Computed values

Crystal & Symmetry & Functional & Result \\
\hline
lanthanum phosphate & No. 180 & DFT (PBEsol) & hole mass (harmonic mean over directions) 3.310 m_e \\
GeHfO4 & P21/c & r2SCAN meta-GGA & hole mass (harmonic mean over directions) 1.912 m_e; shear modulus (Hill average) 119.7 GPa; Young's modulus (Hill average) 306.5 GPa; Poisson's ratio (Hill average) 0.281; longitudinal speed of sound in a polycrystal 6.991 km/s \\